Simulation summary

We ran PBEsol+DMFT on YMnPb in P6_3/mmc and found that its maximum dynamically screened moment of a d shell in the paramagnetic state is 3.675 μB and its largest instantaneous d-shell moment m_inst is 3.779 μB. When Sc2In2YN5 in R3m is calculated with PBEsol, the V/N is 12.3 Å³/atom.